VMoAs₄ (vanadium molybdenum arsenide) in Cm, monoclinic, (010) surface plane, thickness t = 8.2 Å
functional: PBEsol
surface formation energy: 1.62 J/m2

Pt₂SSe₂Te in P2₁, monoclinic, 2D slab, 2 monolayers
functional: r2SCAN+rVV10
remark: doubtful
valence band maximum below the vacuum level: 5.84 eV

Ta₃Si₂ (tantalum silicide) in P4/mbm, tetragonal
functional: PBEsol
average volume per atom: 15.5 Å3/atom

SrPdSb (strontium palladium antimonide) in P6₃/mmc, hexagonal
functional: LDA
density of states N(E) averaged over approximately EF ± 0.4 eV: 0.697 states/eV per atom